Simulation summary

compound	system	method	remark	W 4f7/2 core-level binding energy relative to EF (calibrated against one experimental peak) [eV]	EB(W 4f7/2) − EB(substrate W 4f7/2) [eV]
W(110)-(2×1) with 0.5 ML of O in threefold hollow sites	surface W atom (bonded to 2 O and 10 W, and to Cl of the adsorbate; 1.1 Å below the adsorbate-free surface's top heavy atom; one of 2 alike) beside the adsorbed product of the step HfCl4 → HfCl3* + Cl*, coverage 0.88 × 10¹⁴ cm⁻²	RPBE ΔSCF on r²SCAN+rVV10 geometries	its lab check passed, but had no case like this; the product may have lower forms	31.77	0.37